Computed values

1. adsorbed TiCl₄ on rutile SnO₂(110) after fluorination to 4.7 terminal plus 4.7 bridging F per nm², 0.78 intact molecules per nm²: r2SCAN+rVV10 (remark: the gap nearly closes, so it's sensitive to the cell and method) d_min(Ti_ads-F_surf) 2.29 Å, largest change in Ti-Cl bond length on adsorption 0.109 Å